At the HSE06 hybrid DFT level, tetragonal ordered Sn0.125Si0.875 (I-42m, no. 121) shows a calculated bandgap energy of 1.02 eV.
At the SCAN+rVV10 level, trigonal Mo2 S8 Ta1 W1 (P3m1, no. 156) (on the lattice of TaWV2S8) shows a calculated bandgap energy of 0.00 eV.